Simulation summary

* Sn(HPO$_{4}$)(OH)$_{4}$(H$_{2}$O)²⁻ (aq), octahedral, singlet, ligand bound by 1 phosphoryl O, protonated at phosphoryl O; ligand, in any protonation state: phosphate: B3LYP-D4/C-PCM with no outer waters bond length from Sn to the ligand's phosphoryl O 2.112 Å, shortest Sn–O(hydroxo) bond distance 2.043 Å, longest Sn–OH bond 2.073 Å, bond length R(Sn–OH₂) 2.273 Å